Calculations on C₁₂H₁₂IN₃O (P1̄) with r2SCAN+rVV10 yield an electron band mass of 4.30 m_0. With DFT-r2SCAN, we obtain for KCN4HO5 (Cc) an electron band mass of 5.40 m_0. Calculations on MnPaAsO6 (P-31c) with r2SCAN+U yield an electron band mass of 17.00 m_0. With DFT-r2SCAN, we obtain for SrCaYRuO₆ (Pc) an electron band mass of 5.80 m_0. With r2SCAN+rVV10, we obtain for Ba₃Al₂As₄ (C2/c) an electron band mass of 0.93 m_0. With r2SCAN+rVV10, we obtain for Mg₄MnSe₅ (I4̄) an electron band mass of 0.26 m_0. Calculations on LiVCl3 (C2/m) with r2SCAN+U yield an electron band mass of 4.80 m_0. Calculations on Fe₄OF₆ (P1̄) with r2SCAN+U yield an electron band mass of 0.58 m_0.